compound & case & method & remark & result \\
\hline
bare W(110) surface & MoO2Cl2 adsorbed on a full inhibitor layer of pyridine (bound by pyridine → C5H4N* + ½ H2; 4.7 per nm²), 1.48 nm² cell & transition-state theory on optB88-vdW//r2SCAN+rVV10 & not checked against measurements; it binds more strongly between the inhibitors; the adsorbed precursor is ionized, so this holds only at about one per cell; with estimated vibrations & activation energy for molecular desorption from the Arrhenius equation at 400 °C 0.89 eV; log10 of the molecular desorption rate constant in s⁻¹ at 250 °C 7.9; log10 of the molecular desorption rate constant in s⁻¹ at 400 °C 9.8; log10 of the molecular desorption rate constant in s⁻¹ at 550 °C 11.0 \\
OH-terminated wz-CoO(0001), 5.7 bridge-bonded OH per nm², a model for cobalt's native oxide & tetrakis(dimethylamido)hafnium adsorbed on a full inhibitor layer of acetic acid (bound by AcOH + OH* → C2H3O2* + H2O; 5.7 per nm²), less one molecule per cell,, 1.40 nm² cell & transition-state theory on HSE06-D3(BJ)//r2SCAN+rVV10 & not checked against measurements; with estimated vibrations & activation energy for molecular desorption from the Arrhenius equation at 250 °C 0.72 eV; log10 of the molecular desorption rate constant in s⁻¹ at 150 °C 10.5; log10 of the molecular desorption rate constant in s⁻¹ at 250 °C 12.1 \\
amorphous HfO2 with 6.7 OH per nm² & H2O adsorbed on a full inhibitor layer of benzenethiol (bound by PhSH + OH* → C6H5S* + H2O; 4.2 per nm²), 1.19 nm² cell & transition-state theory on r2SCAN+rVV10 & this method missed its lab check on layers' densities and losses; one patch of a glass that a learned potential made & activation energy for molecular desorption from the Arrhenius equation at 250 °C 1.01 eV; log10 of the desorption prefactor of the molecularly adsorbed species in s⁻¹ at 250 °C 16.5; log10 of the molecular desorption rate constant in s⁻¹ at 150 °C 4.4; log10 of the molecular desorption rate constant in s⁻¹ at 250 °C 6.8; log10 of the molecular desorption rate constant in s⁻¹ at 350 °C 8.3; log10 of the molecular desorption rate constant in s⁻¹ at 450 °C 9.4 \\
bare Ru(0001) surface & (cyclopentadienyl)tris(dimethylamido)hafnium adsorbed on a full inhibitor layer of CF3COOH (bound by CF3COOH → C2O2F3* + ½ H2; 6.3 per nm²), 1.57 nm² cell & transition-state theory on r2SCAN+rVV10 & not checked against measurements; the adsorbed precursor is ionized, so this holds only at about one per cell; with estimated vibrations & activation energy for molecular desorption from the Arrhenius equation at 250 °C 0.79 eV; log10 of the desorption prefactor of the molecularly adsorbed species in s⁻¹ at 250 °C 19.1; log10 of the molecular desorption rate constant in s⁻¹ at 150 °C 9.7; log10 of the molecular desorption rate constant in s⁻¹ at 250 °C 11.5; log10 of the molecular desorption rate constant in s⁻¹ at 350 °C 12.7 \\
amorphous TiO2 with 4.1 OH per nm² & tetrakis(dimethylamido)hafnium adsorbed on a full inhibitor layer of pyridine (bound by pyridine + H* → C5H6N*; 1.4 per nm²), less one molecule per cell,, 1.46 nm² cell & transition-state theory on r2SCAN+rVV10 & not checked against measurements; one patch of a glass that a learned potential made; with estimated vibrations & activation energy for molecular desorption from the Arrhenius equation at 250 °C 2.23 eV; log10 of the desorption prefactor of the molecularly adsorbed species in s⁻¹ at 250 °C 23.0; log10 of the molecular desorption rate constant in s⁻¹ at 150 °C -3.6; log10 of the molecular desorption rate constant in s⁻¹ at 250 °C 1.5; log10 of the molecular desorption rate constant in s⁻¹ at 350 °C 4.9 \\
non-crystalline Si₃N₄ with 4.3 surface NH₂ and 4.3 surface NH per square nanometer & H2 adsorbed on a full inhibitor layer of butanoic acid (bound by nPrCOOH + NH2* → C4H7O2* + NH3; 4.3 per nm²), 1.16 nm² cell & transition-state theory on HSE06-D3(BJ)//r2SCAN+rVV10 & r2SCAN+rVV10 missed its lab check on layers' densities and losses; one patch of a glass that a learned potential made; the slab has a lower form & activation energy for molecular desorption from the Arrhenius equation at 250 °C 0.02 eV; log10 of the molecular desorption rate constant in s⁻¹ at 150 °C 12.4; log10 of the molecular desorption rate constant in s⁻¹ at 250 °C 12.5; log10 of the molecular desorption rate constant in s⁻¹ at 350 °C 12.5; log10 of the molecular desorption rate constant in s⁻¹ at 450 °C 12.5 \\
methylated a-SiO₂ slab modeling SiOCH, bearing 2.8 Si-CH₃ groups and 1.4 OH groups per nm² & 2,2,6,6-tetramethyl-3,5-heptanedione (enol) adsorbed, 1.45 nm² cell & transition-state theory on r2SCAN+rVV10 & not checked against measurements; one patch of a glass that a learned potential made; the slab may have a lower form & activation energy for molecular desorption from the Arrhenius equation at 250 °C 0.97 eV; log10 of the desorption prefactor of the molecularly adsorbed species in s⁻¹ at 250 °C 18.8; log10 of the molecular desorption rate constant in s⁻¹ at 150 °C 7.3; log10 of the molecular desorption rate constant in s⁻¹ at 250 °C 9.5; log10 of the molecular desorption rate constant in s⁻¹ at 350 °C 11.0; log10 of the molecular desorption rate constant in s⁻¹ at 450 °C 12.0 \\
bare Mo(110) surface & Mo(CO)6 adsorbed on a full inhibitor layer of ethanol (bound by EtOH → C2H5O* + ½ H2; 5.9 per nm²), less one molecule per cell,, 1.54 nm² cell & transition-state theory on optB88-vdW//r2SCAN+rVV10 & not checked against measurements; the adsorbed molecule has taken so much charge that it has all but reacted; the inhibitors move aside, over an unknown barrier; the reference layer relaxed to a lower form; with estimated vibrations & activation energy for molecular desorption from the Arrhenius equation at 250 °C 2.87 eV; log10 of the molecular desorption rate constant in s⁻¹ at 150 °C -13.6; log10 of the molecular desorption rate constant in s⁻¹ at 250 °C -7.1; log10 of the molecular desorption rate constant in s⁻¹ at 350 °C -2.7 \\
amorphous Al₂O₃ with 7.2×10¹⁴ OH/cm² & MoOF4 adsorbed on a full inhibitor layer of (dimethylamino)trimethylsilane (bound by SiMe3(NMe2) + H* → SiC3H9* + C2H7N; 2.7 per nm²), less one molecule per cell,, 1.11 nm² cell & transition-state theory on HSE06-D3(BJ)//r2SCAN+rVV10 & not checked against measurements; one patch of a glass that a learned potential made; the slab has a lower form; with estimated vibrations & activation energy for molecular desorption from the Arrhenius equation at 400 °C 1.43 eV; log10 of the molecular desorption rate constant in s⁻¹ at 250 °C 3.7; log10 of the molecular desorption rate constant in s⁻¹ at 400 °C 6.8; log10 of the molecular desorption rate constant in s⁻¹ at 550 °C 8.7 \\